Compound, Space group, Case, lab value, Method, Remark, Result
HfRuPtSi2, I-4m2, -, -, GGA-PBEsol, -, density of states within about 0.2 eV of the Fermi energy 0.351 states/eV per atom
fluorite-type NiSi2, -, -, -, RPBE, -, density of states within about 0.2 eV of the Fermi energy 0.307 states/eV per atom; mean Fermi speed 7.057 10⁵ m/s
NbWS3Se, P3m1, biaxially strained by +2% in the (0001) plane, -, GFN1-xTB (tight binding), -, density of states within about 0.2 eV of the Fermi energy 0.778 states/eV per atom; strain energy per atom 7.491 meV/atom; average in-plane stress (σxx + σyy)/2 (tensile > 0) 3.261 GPa
CsCl-type LuIr, -, biaxially strained by +1% in the (001) plane, -, WC, doubtful, density of states within about 0.2 eV of the Fermi energy 0.267 states/eV per atom; mean Fermi speed 2.575 10⁵ m/s
V2CSi, R-3m, -, -, GGA-PBEsol, -, density of states within about 0.2 eV of the Fermi energy 0.980 states/eV per atom; mean Fermi speed 2.834 10⁵ m/s
Li2InN, Cmcm, -, -, GGA-PBE, -, density of states within about 0.2 eV of the Fermi energy 0.246 states/eV per atom
rock-salt TiN, Fm-3m, -, -, GGA-PBEsol, -, density of states within about 0.2 eV of the Fermi energy 0.405 states/eV per atom
TaSe2, -, sheet, -, GGA-PBEsol, -, density of states within about 0.2 eV of the Fermi energy 0.595 states/eV per atom
ThCr2Si2-type BaRu2As2, I4/mmm, -, -, SCAN, -, density of states within about 0.2 eV of the Fermi energy 0.336 states/eV per atom
SnGe, P3m1, -, -, GGA-PBEsol, -, density of states within about 0.2 eV of the Fermi energy 0.116 states/eV per atom
CoNiSi2As2, R3m, -, -, GGA-PBE, -, density of states within about 0.2 eV of the Fermi energy 0.456 states/eV per atom
TaNbP2, Pmm2, biaxially strained by -3% in the (001) plane, -, DFT-LDA, doubtful, density of states within about 0.2 eV of the Fermi energy 0.137 states/eV per atom
NbZr2O6, P-3m1, -, -, DFT-LDA, -, density of states within about 0.2 eV of the Fermi energy 0.741 states/eV per atom
BaCrSb2, I4/mmm, -, -, GGA-PBEsol, -, density of states within about 0.2 eV of the Fermi energy 0.761 states/eV per atom; largest atomic spin magnetic moment 3.224 Bohr magnetons
TiPdSi2, P4/mmm, in the TiNiSi2 lattice, -, GGA-PBE, -, density of states within about 0.2 eV of the Fermi energy 0.452 states/eV per atom; mean Fermi speed 4.522 10⁵ m/s
Ba2TiPbO6, P4/mmm, -, -, GGA-PBEsol, -, density of states within about 0.2 eV of the Fermi energy 0.040 states/eV per atom
PtPd5, Pmmm, -, -, GGA-PBEsol, -, density of states within about 0.2 eV of the Fermi energy 2.098 states/eV per atom
Cu3PbO4, Cm, -, -, rev-vdW-DF2, -, density of states within about 0.2 eV of the Fermi energy 0.338 states/eV per atom
MoVS3Se, P3m1, "uniaxially strained by +1.5% along [1-100], zero transverse strain", -, PBE+D3(BJ), -, density of states within about 0.2 eV of the Fermi energy 0.231 states/eV per atom; spin polarization near EF -36.48 %; largest atomic spin magnetic moment 0.746 Bohr magnetons; strain energy per atom 2.118 meV/atom; applied uniaxial stress (σ > 0 for tension) 2.783 GPa
NaPb, R-3m, -, -, GGA-PBE, -, density of states within about 0.2 eV of the Fermi energy 0.598 states/eV per atom; mean Fermi speed 7.614 10⁵ m/s
BaSrPd4P4, C2/m, -, -, GGA-PBEsol, -, density of states within about 0.2 eV of the Fermi energy 0.393 states/eV per atom
Sb2S2Te, I4/mmm, in the In2S2Te lattice, -, r²SCAN, doubtful, density of states within about 0.2 eV of the Fermi energy 0.177 states/eV per atom
D03 Fe3Ga, Fm-3m, -, "ordered moment 2.18 μB (for Fe, 298 K, site D)", WC, -, density of states within about 0.2 eV of the Fermi energy 0.826 states/eV per atom; mean Fermi speed 2.541 10⁵ m/s; spin polarization near EF -32.59 %; largest atomic spin magnetic moment 2.334 Bohr magnetons
RuNiSi4, R-3m, -, -, PW91, -, density of states within about 0.2 eV of the Fermi energy 0.347 states/eV per atom
Ni2In-type Cu2In, -, pressure: 10 GPa, -, r²SCAN, -, density of states within about 0.2 eV of the Fermi energy 0.155 states/eV per atom
Sr2HfMnO6, P4/mmm, biaxially strained by -1.2% in the (001) plane, -, RPBE, not the ground state; doubtful, density of states within about 0.2 eV of the Fermi energy 0.117 states/eV per atom; spin polarization near EF 74.02 %
Ni3Au3Sn2, R-3m, -, -, r²SCAN+rVV10, -, density of states within about 0.2 eV of the Fermi energy 0.425 states/eV per atom
Ni2Al, P-3m1, -, -, revTPSS, -, density of states within about 0.2 eV of the Fermi energy 0.528 states/eV per atom
PtNi2Al3, Fmm2, +2.4% [100] uniaxial strain, -, optB88-vdW, -, density of states within about 0.2 eV of the Fermi energy 0.390 states/eV per atom
ZrTi2MoN4, R3m, pressure: 1.5 GPa, -, GGA-PBE, -, density of states within about 0.2 eV of the Fermi energy 0.461 states/eV per atom
orthorhombic NiGe, Pnma, -, -, r²SCAN, -, density of states within about 0.2 eV of the Fermi energy 0.285 states/eV per atom
C15 ZrV2, Fd-3m, -, -, DFT-LDA, -, density of states within about 0.2 eV of the Fermi energy 1.692 states/eV per atom